Calculations on aqueous [TiO(H2PO4)2(H2O)3] (distorted octahedral, singlet, ligand bound by 2 phosphoryl O, protonated at phosphoryl O ×4; ligand, in any protonation state: phosphate) with ωB97M-V/SMD//B3LYP-D4 with no outer waters yield a lowest Wiberg bond order from Ti to the ligand's phosphoryl O of 0.53, a highest Wiberg bond order from Ti to the ligand's phosphoryl O of 0.58, a titanium–oxo Wiberg bond order (WBO) of 1.98, a lowest Ti–H2O bond order (Wiberg) of 0.15 and a max Wiberg BO for Ti–aqua bonds of 0.36.